{"compound": "Bi6 supported on H-capped Si(111), with a single H atom per top-layer Si atom", "system": "lowest form found, unreacted with the surface", "method": "PBEsol", "remark": "the same calculation in r2SCAN+rVV10 missed its lab check; rests on an intact structure that is metastable against reacting with the surface", "energy released per atom when isolated adatoms aggregate into the cluster (positive if exothermic) [eV]": 2.29, "detachment energy of one atom to an isolated adatom [eV]": 2.94}